{"compound": "KBaScMoO6", "space_group": "F-43m", "method": "DFT-r2SCAN", "average volume per atom [Å3/atom]": 13.2}
{"compound": "Tm3YBi4", "space_group": "Pm-3m", "method": "DFT-r2SCAN", "average volume per atom [Å3/atom]": 30.6}
{"compound": "TaAsS2", "space_group": "P-3m1", "method": "DFT-r2SCAN", "average volume per atom [Å3/atom]": 21.7}
{"compound": "ScNb2Al3", "space_group": "Cmmm", "method": "DFT-r2SCAN", "average volume per atom [Å3/atom]": 17.4}